Task: estimate the r²SCAN result for ordered BeTe0.6Se0.4 (I-4m2, tetragonal).
Answer: total magnetic moment per atom 0.0 μB/atom